DFT results

Q: What does HSE06 on r2SCAN+rVV10 geometries give for a slab model of the orthorhombic Pca21 HfO$_{2}$ (001) surface (free-standing, 7 cation layers) (polar axis [001], no adsorbates, faces labeled by the initial (as-cut) polarization direction) (remark: not checked against measurements; the film left that phase as it relaxed, and what it became depends on the search)?
A: The slab energy in excess of the bulk crystal divided by the total area of both surfaces is 1.440 J/m2, the ΔE$_{tot}$ w.r.t. the bulk P21/c phase is 408.9 meV per cation and the vacuum level offset ΔE$_{vac}$ (positive polar face minus negative polar face) is -0.07 eV.

Q: What does PBEsol on r2SCAN+rVV10 geometries give for a free-standing (100) slab of tetragonal (P42/nmc) Hf$_{0.5}$Zr$_{0.5}$O$_{2}$ with 8 cation layers (indexed on a 3.6 × 3.6 × 5.2 Å cell, Hf and Zr in alternate planes, in-plane lattice relaxed, with areas as cut, bare) (remark: not checked against measurements; the film left that phase as it relaxed, and what it became depends on the search)?
A: The slab energy in excess of the bulk crystal divided by the total area of both surfaces is 0.772 J/m2, the ΔE$_{tot}$ w.r.t. the bulk P21/c phase is 330.1 meV per cation and the magnitude of the vacuum-level step across the film is 0.00 eV.

Task: estimate the HSE06 on r2SCAN+rVV10 geometries result for a free-standing (101) slab of tetragonal (P42/nmc) ZrO$_{2}$ with 2 cation layers (planes indexed in a 3.6 Å × 3.6 Å × 5.2 Å cell, no surface passivation, after in-plane cell relaxation, using pre-relaxation areas) (remark: not checked against measurements; the film left that phase as it relaxed, and what it became depends on the search).
Answer: slab energy in excess of the bulk crystal divided by the total area of both surfaces 0.744 J/m2, ΔE$_{tot}$ w.r.t. the bulk P21/c phase 623.0 meV per cation and magnitude of the vacuum-level step across the film 0.00 eV